Calculated properties

CaPt4Sb2 (space group P42/mnm) / r2SCAN meta-GGA / mean Bader charge (Ca): 1.45 e / mean Bader charge (Pt): -0.61 e / mean Bader charge (Sb): 0.49 e
C26H26Cd2N4O10 (space group P-1) / r2SCAN+rVV10 / mean Bader charge (N): -1.33 e / mean Bader charge (H): 0.16 e / mean Bader charge (Cd): 1.38 e / mean Bader charge (C): 0.42 e / mean Bader charge (O): -1.26 e
C4H8F4MoN2O4Zn (space group P3_121) / r2SCAN+rVV10 / mean Bader charge (N): -1.31 e / mean Bader charge (H): 0.40 e / mean Bader charge (Zn): 1.44 e / mean Bader charge (Mo): 2.95 e / mean Bader charge (C): 0.55 e / mean Bader charge (O): -1.07 e
La2MgTe4 (space group I-42d) / r2SCAN+rVV10 / mean Bader charge (La): 1.71 e / mean Bader charge (Mg): 1.64 e / mean Bader charge (Te): -1.26 e
Fr2Ni3S4 (space group Fmmm) / r2SCAN+rVV10 / mean Bader charge (Fr): 0.80 e / mean Bader charge (Ni): 0.49 e / mean Bader charge (S): -0.77 e
ScAu2Zn2Ga2 (space group R-3m) / r2SCAN meta-GGA / mean Bader charge (Sc): 1.54 e / mean Bader charge (Au): -1.32 e / mean Bader charge (Zn): 0.37 e / mean Bader charge (Ga): 0.17 e
InTeSe3 (space group P2_1/m) / r2SCAN+rVV10 / mean Bader charge (In): 1.21 e / mean Bader charge (Te): 0.67 e / mean Bader charge (Se): -0.62 e
ZnFeGeO4 (space group P4_122) / r2SCAN+U / mean Bader charge (Zn): 1.35 e / mean Bader charge (Fe): 1.45 e / mean Bader charge (Ge): 2.50 e / mean Bader charge (O): -1.33 e
Ca2Pt2Cd (space group Immm) / r2SCAN meta-GGA / mean Bader charge (Ca): 1.39 e / mean Bader charge (Pt): -1.38 e / mean Bader charge (Cd): -0.01 e
Tb6CoTe2 (space group Pmc21) / r2SCAN+rVV10 / mean Bader charge (Tb): 0.92 e / mean Bader charge (Co): -2.18 e / mean Bader charge (Te): -1.66 e
BaLaZn2Si2 (space group P-3m1) / r2SCAN meta-GGA / mean Bader charge (Ba): 1.23 e / mean Bader charge (La): 1.50 e / mean Bader charge (Zn): -0.29 e / mean Bader charge (Si): -1.08 e
CaAl2F8 (space group C2/c) / r2SCAN meta-GGA / mean Bader charge (Ca): 1.72 e / mean Bader charge (Al): 2.64 e / mean Bader charge (F): -0.87 e
Ba2Cu (space group I4/mmm) / r2SCAN+rVV10 / mean Bader charge (Ba): 0.70 e / mean Bader charge (Cu): -1.41 e
Ag2WSe4 (space group I-42m) / r2SCAN+rVV10 / mean Bader charge (Ag): 0.29 e / mean Bader charge (W): 1.39 e / mean Bader charge (Se): -0.49 e
Hf2Au6In (space group C2/m) / r2SCAN meta-GGA / mean Bader charge (Hf): 1.89 e / mean Bader charge (Au): -0.77 e / mean Bader charge (In): 0.83 e
Nb6Ni16Si7 (space group Fm-3m) / r2SCAN meta-GGA / mean Bader charge (Nb): 1.21 e / mean Bader charge (Ni): -0.56 e / mean Bader charge (Si): 0.24 e
SrBiO2Br (space group Cmcm) / r2SCAN meta-GGA / mean Bader charge (Sr): 1.63 e / mean Bader charge (Bi): 1.80 e / mean Bader charge (O): -1.31 e / mean Bader charge (Br): -0.81 e
NiPt6Ag (space group P4/mmm) / r2SCAN meta-GGA / mean Bader charge (Ni): 0.59 e / mean Bader charge (Pt): -0.15 e / mean Bader charge (Ag): 0.33 e
OF2 (space group Pnma) / r2SCAN+rVV10 / mean Bader charge (O): 0.27 e / mean Bader charge (F): -0.13 e
La2CoMnO6 (space group R-3) / r2SCAN+U / mean Bader charge (La): 2.16 e / mean Bader charge (Co): 1.43 e / mean Bader charge (Mn): 1.97 e / mean Bader charge (O): -1.28 e
Sr2CuO2F2 (space group I4/mmm) / r2SCAN+U / mean Bader charge (Sr): 1.64 e / mean Bader charge (Cu): 1.12 e / mean Bader charge (O): -1.32 e / mean Bader charge (F): -0.88 e
Mg4PdCu2 (space group R-3m) / r2SCAN meta-GGA / mean Bader charge (Mg): 1.50 e / mean Bader charge (Pd): -2.04 e / mean Bader charge (Cu): -1.97 e
CaRu2Ga2B (space group P4/mmm) / r2SCAN meta-GGA / mean Bader charge (Ca): 1.42 e / mean Bader charge (Ru): -0.52 e / mean Bader charge (Ga): -0.02 e / mean Bader charge (B): -0.35 e
Ca2Pd5Sn3 (space group Cmc2_1) / r2SCAN meta-GGA / mean Bader charge (Ca): 1.40 e / mean Bader charge (Pd): -0.72 e / mean Bader charge (Sn): 0.27 e